Calculated properties

ZrSiO4 (I41/amd), Au on Si's site; DFT (r2SCAN) (remark: the spin is unsure); local moment on the Au atom (charge -2, in its PAW sphere) 0.46 μB
ferroelectric orthorhombic ZrO₂, Au replacing Zr; DFT (r2SCAN) (remark: the spin is unsure); local moment on the Au atom (charge -2, in its PAW sphere) 0.52 μB